Simulation summary

Task: estimate the PBEsol result for Au4 Br8 Li3 Na1 (R-3m).
Answer: mean atomic volume 27.7 Å3/atom

Task: estimate the PBEsol result for Cl6 Ga1 Ru1 (R-3).
Answer: mean atomic volume 20.2 Å3/atom